compound  space group  system  experimental value  method  remark  surface energy [J/m²]
Al₂Ga  Immm, orthorhombic  (001) slab, film thickness 17.4 Å  -  revPBE  doubtful: it includes the strain energy of another functional's geometry  0.85
ordered Cd₀.₈Hg₀.₂Te  I4̄, tetragonal  (100) slab, film thickness 5.1 Å  -  PBEsol  -  0.40
BaS₃Ta  P6₃/mmc, hexagonal  (101̄0) slab, film thickness 6.0 Å  -  PBEsol  doubtful: it includes the strain energy of another functional's geometry  0.36
AsAuClLi  Pmmn, orthorhombic  (010) slab, film thickness 9.5 Å  -  r²SCAN+SOC  doubtful: it includes the strain energy of another functional's geometry  0.48
HgSn3  P63/mmc  (0001) surface, 11.0 Å film  -  PBE  doubtful: it includes the strain energy of another functional's geometry  0.25
TiO₂ (titanium dioxide)  Pnma, orthorhombic  (001) slab, film thickness 13.6 Å  TiO2 (rutile, P42/mnm): mean surface energy 2.2 J/m² (anhydrous surface)  PBE  -  0.73
In2GaAs3  P3m1  (11-20) surface, 6.4 Å film  -  PET-OMAD-S (machine-learned potential)  -  0.55
ordered HgS₀.₅Se₀.₅  P3m1, trigonal  (112̄0) slab, film thickness 6.5 Å  -  PET-OMat-S (machine-learned potential)  -  0.12
Co₅Fe₂  C2/m, monoclinic  (100) slab, film thickness 7.9 Å  -  EAM (force field)  -  2.19
Cu₃In₂O₆Sc  C2/m, monoclinic  (010) slab, film thickness 4.9 Å  -  MACE-MPA-0 (machine-learned potential)  -  0.92
ErP (erbium phosphide)  Fm3̄m, cubic  (001) slab, film thickness 5.6 Å  -  CHGNet 0.3.0 (machine-learned potential)  not the ground state  0.40
MnSbS2Br  C2/m  (010) surface, 3.8 Å film  -  PET-OMat-S (machine-learned potential)  -  0.16
wurtzite AlAs  P63mc  (10-10) surface, 10.4 Å film  -  AM05  doubtful: it includes the strain energy of another functional's geometry  0.69
Bi₂CaMg₂  P3̄m1, trigonal  (0001) slab, film thickness 7.6 Å  -  WC  doubtful: it includes the strain energy of another functional's geometry  0.56
ordered Sc₀.₈In₀.₂N  I4/m, tetragonal  (100) slab, film thickness 14.4 Å  -  PET-OMAD-S (machine-learned potential)  -  1.67
WC-type NbN  P-6m2  (11-20) surface, 8.8 Å film  -  PBE  doubtful: it includes the strain energy of another functional's geometry  3.05